Simulation summary

mBEEF gives the Co_Zn defect in ZnTe (P6_422) (1 of 12 replaced) a total magnetization of the cell of 3 Bohr magnetons and a maximum site-projected spin moment of 2.337 Bohr magnetons.
PET-OMat-S (machine-learned potential) gives the (001) surface of Gd2S3 (Pnma) (22.6 Å film) a surface energy σ of 0.99 J/m2.
r²SCAN+D4 gives a neutral Tl interstitial in CsNaTlBi (R3m) (32-atom cell) a calculated width of the largest electronic gap close to EF of 0.650 eV and a calculated gap between the highest occupied and lowest unoccupied levels of 0.000 eV.
r²SCAN predicts that the I_Se defect (6-fold site) in Sb2Se2Te (R3m) (1 of 14 replaced) (remark: doubtful: it includes the strain energy of another functional's geometry) has a substitution energy of 0.78 eV.
WC predicts that the In_Si defect in D03 Fe3Si (25% In substitution) has a density of electronic states g(E) within roughly 0.4 eV on either side of the Fermi level of 0.933 states/eV per atom, a near-EF spin polarization of -0.28 %, a total magnetization of the cell of 20.52 Bohr magnetons and a maximum site-projected spin moment of 2.548 Bohr magnetons.
HSE predicts that Ni2PdPt (11-20) (R-3m) (6.7 Å slab) has a calculated band gap of 0.00 eV.
HISS gives Sn3Ta2SSe9 (P1) a calculated width of the largest electronic gap close to EF of 0.493 eV and a calculated gap between the highest occupied and lowest unoccupied levels of 0.493 eV.
LDA gives Bi substituting for Ti (site 2 of 2) in La4Ti3O12 (R-3) (1 in 6) (remark: doubtful: it includes the strain energy of another functional's geometry) a substitution energy of 8.32 eV.
HSE predicts that RhTi2Si2 (100) (P4/mbm) (12.2 Å slab) has a density of electronic states g(E) within roughly 0.2 eV on either side of the Fermi level of 0.378 states/eV per atom.
GGA-PBEsol predicts that the Li_Pt defect in Cu3Au-type Pt3Mn (1 of 24 replaced) (remark: doubtful) has a substitution energy of -0.14 eV.
r²SCAN gives the (010) surface of TaRh2 (Cmmm) (6.0 Å film) a density of electronic states g(E) within roughly 0.2 eV on either side of the Fermi level of 0.568 states/eV per atom.
r²SCAN+D3(BJ) gives SnCdO2 (P2_1/m) a unit-cell edge length a of 6.025 Å, a cell parameter along the b axis of 5.638 Å and a lattice parameter c of 7.721 Å.
GGA-PBEsol predicts that Zn2Co6C (P4/mmm) has a density of electronic states g(E) within roughly 0.4 eV on either side of the Fermi level of 1.156 states/eV per atom, a near-EF spin polarization of -62.61 % and a maximum site-projected spin moment of 1.532 Bohr magnetons.
MS0 predicts that a sheet of TlCuSe (P4/nmm) (1 layer) has an ionization energy of 3.19 eV.
GGA-PBEsol predicts that In5TiZr4 (110) (P4/mmm) (8.7 Å slab) has a surface energy σ of 1.41 J/m2.
rVV10 predicts that the Zr_Sn^{×} defect (site 1 of 2) in Sn2TiZr2Se10 (P3m1) (periodic cell with 45 atoms) has a calculated gap between the highest occupied and lowest unoccupied levels of 0.000 eV.
r²SCAN-L gives Zr2Ti4MoN7 (P-1) a density of electronic states g(E) within roughly 0.4 eV on either side of the Fermi level of 0.458 states/eV per atom.
HSE gives a neutral Pb vacancy in Sc2PbZrO6 (Pmn21) (40-atom cell) a calculated width of the largest electronic gap close to EF of 2.889 eV and a calculated gap between the highest occupied and lowest unoccupied levels of 1.529 eV.
r²SCAN+SOC predicts that Zr2C (P-3m1) has a density of electronic states g(E) within roughly 0.4 eV on either side of the Fermi level of 0.737 states/eV per atom.
r²SCAN gives CrB-type TaB (100) (6.5 Å slab) a mean nearest-neighbor separation of 2.072 Å, a slab thickness between the outermost nuclei of 4.822 Å and a smallest interatomic separation of 1.786 Å.
HISS gives Cd4AsSe2I (I-42m) an average electron effective mass of 0.12 m_e.
r²SCAN+SOC predicts that Ag4Mg2Sr (100) (I4/mmm) (3.6 Å slab) (remark: doubtful: it includes the strain energy of another functional's geometry) has a surface energy σ of 0.99 J/m2.
HISS+SOC predicts that the (001) surface of Ba3Cu2Si4 (C2/m) (8.7 Å film) has a density of electronic states g(E) within roughly 0.2 eV on either side of the Fermi level of 0.613 states/eV per atom.
HSE predicts that AlCu3Pt4 (C2/m) has a density of electronic states g(E) within roughly 0.4 eV on either side of the Fermi level of 0.265 states/eV per atom.